We ran r2SCAN on the O 1s core level of Ca3Ti2O7 (Cmc21) (reference: IrO2, in space group 136) and found that its core-electron binding energy (CEBE) measured from the VB top is 527.47 eV, its core-level binding energy shift is -2.53 eV, its core-level shift in the initial-state approximation is -3.83 eV and its final-state relaxation component of ΔBE is 1.30 eV.